Compound, Symmetry, Theory, Remark, Result
DyRh2Ge2, I4/mmm, r2SCAN, -, Dy-5d N(EF) per eV per Dy atom 0.71; Rh-4d N(EF) per eV per Rh atom 0.50; Ge-4s N(EF) per eV per Ge atom 0.024; Ge-4p N(EF) per eV per Ge atom 0.26
Ir3CoZr2Si4, "P-4m2, tetragonal", r2SCAN, -, ⟨q_Bader⟩(Zr) 1.78 e; ⟨q_Bader⟩(Co) -0.36 e; ⟨q_Bader⟩(Ir) -2.64 e; ⟨q_Bader⟩(Si) 1.18 e
Cd3Ca7N2, "Cmmm, orthorhombic", r2SCAN, -, Cd 4d electron count per atom (filled states) 10; barycentre of the filled part of the Cd 4d band referenced to the Fermi energy -8.79 eV; N 2p electron count per atom (filled states) 4.9; barycentre of the filled part of the N 2p band referenced to the Fermi energy -2.13 eV
SrCaBiF2, I4mm, r2SCAN, "metallic, and in good metals electrons carry most of the heat", "ratio of bulk to shear moduli (K/G) 2.06; longitudinal speed of sound 3.84 km/s; vt 2.08 km/s; vm 2.32 km/s; θD 247 K; κL,min 0.57 W/mK"
AgPdCa3, "P21/c, monoclinic", r2SCAN, -, volume 28 Å^3/atom
NpAcBaN4, "I4mm, tetragonal", r2SCAN shifted to the HSE06 gap, -, RI at 589 nm (polarization ⊥ c) 3.65; RI at 589 nm (along c) 3.25
Ba4Hf3TiO12, Amm2, r2SCAN, -, dE_g/dP -17.5 meV/GPa; computed volume deformation potential of the band gap aV 2.75 eV; bulk modulus of elasticity 157 GPa
alpha-oxovanadium(IV) sulfate, -, r2SCAN+U+rVV10, -, ⟨q_Bader⟩(V) 2.20 e; ⟨q_Bader⟩(S) 4.12 e; ⟨q_Bader⟩(O) -1.26 e